Computed values

Q: What does r²SCAN give for HfGeO4 in I41/a?
A: The share of the positive part of the expansion at 300 K that modes with a negative Grüneisen parameter cancel, by r2SCAN is 2 %, the mean linear thermal expansion at 300 K in the full quasi-harmonic approximation by r2SCAN is 4.8 10⁻⁶/K, the highest thermal expansion in any direction at 300 K by r2SCAN is 7.2 10⁻⁶/K, the lowest thermal expansion in any direction at 300 K by r2SCAN is 3.4 10⁻⁶/K, the thermal expansion along the least expanding axis at 300 K by r2SCAN is 3.4 10⁻⁶/K and the spread of the thermal expansion among the three axes at 300 K by r2SCAN is 3.76 10⁻⁶/K.

Task: estimate the r²SCAN result for La2Ni4GeP3 in P4mm.
Answer: share of the positive part of the expansion at 300 K that modes with a negative Grüneisen parameter cancel, by r2SCAN 0.00 % and mean linear thermal expansion at 300 K in the full quasi-harmonic approximation by r2SCAN 33.6 10⁻⁶/K

Q: What does r²SCAN give for potassium europium molybdenum oxide (KEuMo2O8) in P-1?
A: The share of the positive part of the expansion at 300 K that modes with a negative Grüneisen parameter cancel, by r2SCAN is 0.00 %, the mean linear thermal expansion at 300 K in the full quasi-harmonic approximation by r2SCAN is 19.9 10⁻⁶/K and the adiabatic warming under pressure at 300 K by r2SCAN is 7.15 K/GPa.

Task: estimate the r²SCAN result for zinc-blende GaP in F-43m.
Answer: share of the positive part of the expansion at 300 K that modes with a negative Grüneisen parameter cancel, by r2SCAN 7 %, mean linear thermal expansion at 300 K in the full quasi-harmonic approximation by r2SCAN 5.3 10⁻⁶/K, highest thermal expansion in any direction at 300 K by r2SCAN 5.2 10⁻⁶/K, lowest thermal expansion in any direction at 300 K by r2SCAN 5.2 10⁻⁶/K and thermal expansion along the least expanding axis at 300 K by r2SCAN 5.2 10⁻⁶/K
Measurements on it find a linear thermal expansion coefficient of 5.3 10⁻⁶/K (zincblende, single crystal, 300 K, n-type, 1-8e16 cm-3).

Q: What does r²SCAN give for Mg2TiO4 in P4122?
A: The share of the positive part of the expansion at 300 K that modes with a negative Grüneisen parameter cancel, by r2SCAN is 0.00 %, the mean linear thermal expansion at 300 K in the full quasi-harmonic approximation by r2SCAN is 7.9 10⁻⁶/K and the thermal pressure coefficient from 300 to 1000 K by r2SCAN is 4.46 MPa/K.
Experimentally, Mg2TiO4 (Fd-3m) has a linear thermal expansion coefficient of 8.3 10⁻⁶/K (298 K).

Q: What does r²SCAN give for cerium hafnium oxide (CeHf3O8) in P1?
A: The share of the positive part of the expansion at 300 K that modes with a negative Grüneisen parameter cancel, by r2SCAN is 0.00 %, the mean linear thermal expansion at 300 K in the full quasi-harmonic approximation by r2SCAN is 7.9 10⁻⁶/K, the highest thermal expansion in any direction at 300 K by r2SCAN is 10.6 10⁻⁶/K, the lowest thermal expansion in any direction at 300 K by r2SCAN is 4.8 10⁻⁶/K, the thermal expansion along the least expanding axis at 300 K by r2SCAN is 4.8 10⁻⁶/K and the spread of the thermal expansion among the three axes at 300 K by r2SCAN is 5.77 10⁻⁶/K.

Q: What does r²SCAN give for magnesium tantalum nitride (MgTa2N3) in P63/mcm?
A: The share of the positive part of the expansion at 300 K that modes with a negative Grüneisen parameter cancel, by r2SCAN is 0.00 % and the mean linear thermal expansion at 300 K in the full quasi-harmonic approximation by r2SCAN is 5.8 10⁻⁶/K.

Q: What does r²SCAN give for perovskite PrRuO3?
A: The share of the positive part of the expansion at 300 K that modes with a negative Grüneisen parameter cancel, by r2SCAN is 0.00 % and the mean linear thermal expansion at 300 K in the full quasi-harmonic approximation by r2SCAN is 5.5 10⁻⁶/K.

Q: What does r²SCAN give for antiperovskite Sc3AlC in Pm-3m?
A: The share of the positive part of the expansion at 300 K that modes with a negative Grüneisen parameter cancel, by r2SCAN is 0.00 % and the mean linear thermal expansion at 300 K in the full quasi-harmonic approximation by r2SCAN is 7.6 10⁻⁶/K.

Task: estimate the r²SCAN result for Cu2AlBS4 in I-4.
Answer: share of the positive part of the expansion at 300 K that modes with a negative Grüneisen parameter cancel, by r2SCAN 0.00 % and mean linear thermal expansion at 300 K in the full quasi-harmonic approximation by r2SCAN 9.0 10⁻⁶/K

Q: What does r²SCAN give for Ti3Al2O in P4132?
A: The share of the positive part of the expansion at 300 K that modes with a negative Grüneisen parameter cancel, by r2SCAN is 0.00 %, the mean linear thermal expansion at 300 K in the full quasi-harmonic approximation by r2SCAN is 9.1 10⁻⁶/K and the thermal pressure coefficient with every mode excited by r2SCAN is 4.74 MPa/K.

Task: estimate the r²SCAN result for Mn2VO5 in C2/c.
Answer: share of the positive part of the expansion at 300 K that modes with a negative Grüneisen parameter cancel, by r2SCAN 10 % and mean linear thermal expansion at 300 K in the full quasi-harmonic approximation by r2SCAN 6.5 10⁻⁶/K

Task: estimate the r²SCAN result for YCoNi intermetallic in Imma.
Answer: share of the positive part of the expansion at 300 K that modes with a negative Grüneisen parameter cancel, by r2SCAN 0.00 %, mean linear thermal expansion at 300 K in the full quasi-harmonic approximation by r2SCAN 13.7 10⁻⁶/K and thermal stress on silicon for each kelvin (from the expansion by r2SCAN) 1.52 MPa/K

Task: estimate the r²SCAN result for SrCu2GeSe4 in Ama2.
Answer: share of the positive part of the expansion at 300 K that modes with a negative Grüneisen parameter cancel, by r2SCAN 0.00 %, mean linear thermal expansion at 300 K in the full quasi-harmonic approximation by r2SCAN 17.0 10⁻⁶/K, highest thermal expansion in any direction at 300 K by r2SCAN 21.6 10⁻⁶/K, lowest thermal expansion in any direction at 300 K by r2SCAN 11.4 10⁻⁶/K and thermal expansion along the least expanding axis at 300 K by r2SCAN 11.4 10⁻⁶/K

Q: What does r²SCAN give for BaTi2O5 in C2?
A: The share of the positive part of the expansion at 300 K that modes with a negative Grüneisen parameter cancel, by r2SCAN is 1 %, the mean linear thermal expansion at 300 K in the full quasi-harmonic approximation by r2SCAN is 10.7 10⁻⁶/K and the thermal pressure coefficient from 300 to 1000 K by r2SCAN is 4.17 MPa/K.

Task: estimate the r²SCAN result for scandium cadmium nitride (Sc2CdN) in Cmcm.
Answer: share of the positive part of the expansion at 300 K that modes with a negative Grüneisen parameter cancel, by r2SCAN 0.00 % and mean linear thermal expansion at 300 K in the full quasi-harmonic approximation by r2SCAN 11.7 10⁻⁶/K